Computed values

Task: estimate the r2SCAN+rVV10 result for rhombohedral Ba2CeN2 in R-3m.
Answer: calculated band gap 0.00 eV

Task: estimate the DD-r2SCANH with spin-orbit coupling result for monoclinic KSbO2 in C2/c.
Answer: calculated band gap 4.02 eV

Q: What does r2SCAN+U+rVV10 give for tetragonal chromium oxide trifluoride in P41?
A: The calculated band gap is 2.04 eV.

Task: estimate the HSE06 result for rhombohedral K4AgBiTe in R3m.
Answer: calculated band gap 0.99 eV

Q: What does HSE06+D3 give for zinc-blende ZnTe?
A: The calculated band gap is 2.43 eV.
As measured, it has a band gap of 2.2 eV (sphalerite).

Q: What does r2SCAN+rVV10 give for trigonal Na2Sc4S5 in P-3m1?
A: The calculated band gap is 0.00 eV.

Task: estimate the r²SCAN result for cubic LiThCu4 in F-43m.
Answer: calculated band gap 0.00 eV

Q: What does DD-r2SCANH with spin-orbit coupling give for tetragonal In2TeSe4 in I4/m?
A: The calculated band gap is 2.18 eV.